PBE+rVV10L run on SiC3(11-20) in R3m, #160, 4.2 Å film finished: electron affinity = 4.19 eV
SCAN run on CdBiO2Cl, neutral Cd vacancy in a sheet, 20-atom cell finished: electron affinity = 6.03 eV
PBEsol run on NaInF4 in R-3m, #166, Ca on the In site (Ca_In), 1 in 4 finished: substitution energy = -1.10 eV
MACE-MPA-0+D3(BJ) (machine-learned potential) run on pyrite-type ZnSe2(110) in Pa-3, #205, 8.8 Å film finished: surface energy = 0.56 J/m2
PBE run on TiSiC2(10-10) in P6_3mc, #186, 5.5 Å film finished: surface energy = 1.72 J/m2
PBE+D3(BJ) run on TiSnS2Se2 in C2/m finished: calculated band gap = 0.00 eV
PBEsol run on ordered Ta0.2Nb0.8N in P-6m2, #187, neutral Ta monovacancy (V_Ta), 40-atom cell finished: density of states within about 0.4 eV of the Fermi level = 0.222 states/eV per atom
PBE run on SrNbRu2Si2 in P4mm, Ti substituting for Nb, 1 in 4 finished: density of states within about 0.4 eV of the Fermi level = 0.712 states/eV per atom
r2SCAN+SOC run on Ta2Nb4C3 in Cm, #8, Hf on the Ta site (Hf_Ta) (site 2 of 2), 1 in 6 (remark: doubtful: it includes the strain energy of another functional's geometry) finished: substitution energy = 0.02 eV
PBEsol run on YAl2Si2(11-20) in P-3m1, #164, 6.3 Å film finished: work function = 4.09 eV
WC run on Sc2CS in P3m1, (11-20) surface, 5.7 Å film (remark: doubtful: it includes the strain energy of another functional's geometry) finished: surface energy = 0.95 J/m2
AM05 run on Fe2Ni, (10-10) thin film, about 10 Å thick ({211} on the underlying cubic axes) finished: work function = 3.93 eV
r2SCAN+rVV10 run on SiS2 in P2_1/c, #14, freestanding sheet, 3 layers finished: ionization energy = 6.78 eV
PBE run on ordered Sc0.5In0.25Al0.25N in Cm, #8, neutral Sc monovacancy (V_Sc) (site 2 of 2), 32-atom cell (remark: doubtful: the moment doesn't fit the electron count, so bands are partly filled on this k-mesh) finished: net spin moment of the cell = 1.803 μB, largest spin moment on one atom = 0.288 μB
PBEsol run on Ti3Mo3Ga4 in Amm2 finished: density of states within about 0.4 eV of the Fermi level = 0.496 states/eV per atom
r2SCAN run on defect chalcopyrite ZnGa2S4 finished: calculated widest gap near the Fermi level = 2.942 eV, calculated gap between filled and empty levels = 2.942 eV